Computed values

## TlCu₂BiCl₆ [R3̄]
MS-PBEl results
remark: doubtful: it includes the strain energy of another functional's geometry
formation energy: -0.68 eV/atom

## Ti₄Si₂SnPb [P2/m]
GGA-PBEsol results
formation energy: -0.32 eV/atom

## MnNiN₂ [I4̄2d]
AM05 results
remark: doubtful: it includes the strain energy of another functional's geometry
formation energy: -0.31 eV/atom

## Nb₂MoReTe₈ [P3m1]
r²SCAN results
remark: doubtful: it includes the strain energy of another functional's geometry
formation energy: -0.30 eV/atom

## YRhP [I41md]
GGA-PBEsol results
formation energy: -1.32 eV/atom

## HfSn₄Se₇Te₃ [P3m1]
LAK results
remark: doubtful: it includes the strain energy of another functional's geometry
formation energy: -0.42 eV/atom

## YAgGa [C2/m]
GGA-PBEsol results
formation energy: -0.55 eV/atom

## MgTiFe₄ [F4̄3m]
SevenNet-0 (machine-learned potential) results
formation energy: -0.19 eV/atom

## FeMn₂PtNi₄ [Pmmm]
r²SCAN results
remark: not the ground state
formation energy: -0.25 eV/atom

## osmium tetraphosphide (OsP₄) [C222₁]
BLYP results
formation energy: -0.27 eV/atom

## Mg4Sb2S [I4/mmm]
r²SCAN results
formation energy: -0.64 eV/atom

## Nb₃Co₄Ge₄ [Immm]
r²SCAN results
formation energy: -0.30 eV/atom

## La₃Ag₂NiGa₂Sn [Ima2]
r²SCAN results
formation energy: -0.52 eV/atom

## Mg2YWO6 [R3]
r²SCAN results
formation energy: -2.90 eV/atom

## MnFeCd [Pnma]
GGA-PBEsol results
formation energy: 0.43 eV/atom

## Pb3Hg3S2Te4 [P4mm]
WC results
remark: doubtful: it includes the strain energy of another functional's geometry
formation energy: -0.18 eV/atom

## NiAg4 [I4/mmm]
r²SCAN results
formation energy: 0.13 eV/atom

## LaPt3B [P4mm]
WC results
remark: doubtful: it includes the strain energy of another functional's geometry
formation energy: -0.91 eV/atom

## Fe₄CoBi₄ [I4/m]
MACE-MPA-0 (machine-learned potential) results
formation energy: 0.20 eV/atom

## Ru₂Te₃ [R3̄]
HSE results
remark: doubtful: it includes the strain energy of another functional's geometry
formation energy: -0.29 eV/atom

## CuAlSiTe₄ [I4̄]
HSE results
formation energy: -0.33 eV/atom

## MgHg₄S₅ [P6₃mc]
r2SCAN-L results
remark: doubtful: it includes the strain energy of another functional's geometry
formation energy: -0.43 eV/atom

## Co2PtNi [Pmma]
GGA-PBEsol results
formation energy: -0.05 eV/atom

## Ba2CaTe3 [P-3m1]
HSE results
formation energy: -1.96 eV/atom